Computed values

a (1 1 0)-oriented CrMn2Ni surface [Fm-3m, No. 225] (8.0 Å film) was studied in rMS-RPBEl (remark: doubtful), where its N(E) within ~0.2 eV of E_F equals 0.622 states/eV per atom, its electron spin polarization in an energy window around E_F equals 0.73 % and its maximum atom-resolved spin moment equals 3.583 μB.
A (11-20)-oriented slab of Au2InY (about 9 Å thick (on the ordered crystal's own axes)) was studied in BEEF-vdW, where its N(E) within ~0.2 eV of E_F equals 0.674 states/eV per atom.